DFT results

- Si4O5N2 (amorphous), reaction Si-N + HCl → Si-Cl + H-N of one molecule with one Si-N bond, molecule next to a bond of 1.71 Å taken as typical, not yet reacted, attacked Si having 1 O and 3 N neighbours, leaving N having 3 Si neighbours at 113° and 119° from the bond: r2SCAN+rVV10 (remark: a learned potential made the glass) Si(attacked)–N(leaving) distance 1.72 angstrom, distance from the molecule-derived Cl to the attacked Si site 3.82 angstrom, d(Cl_molecule–H_transferred) 1.31 angstrom, distance between the leaving N and the transferred H 3.50 angstrom